DFT results

Formula & Space group & Case & Theory & Cell volume per atom [Å³/atom] \\
\hline
WTc2Si & Fm-3m & - & r2SCAN & 14 \\
BiTi2O5 & Pbam & - & r2SCAN+U+rVV10 & 12 \\
monoclinic Y2Mn2Cm2O5Te2F2 & C2 & - & r2SCAN & 17 \\
monoclinic BiLaSbO6 & P21/c & - & r2SCAN+rVV10 & 14 \\
Th2TiWN6 & R3 & - & r2SCAN & 13 \\
orthorhombic ZnMgS2 & Pmc21 & - & r2SCANh & 21 \\
MgNb2Si & Fmm2 & - & r2SCAN & 18 \\
monoclinic Ta2SiO7 & P21 & - & r2SCAN+rVV10 & 13 \\
CaScGaO4 & P21/c & no spin & r2SCAN+U & 12 \\
monoclinic GeTeSe & P2/m & - & r2SCAN+rVV10 & 31 \\
monoclinic Al3O4 & C2/m & - & r2SCAN & 12 \\
orthorhombic ScLa3Ge3 & Cmce & - & r2SCAN & 27 \\
monoclinic BiMg4Li2SbTe2 & Cm & - & r2SCAN+rVV10 & 28 \\
tetragonal Pt2FeTa & I4/mmm & - & r2SCAN & 15 \\
monoclinic Sc2PdBaO6 & C2/m & - & r2SCAN & 16 \\
Sn2WO4 & R-3 & no spin & r2SCAN+rVV10 & 15 \\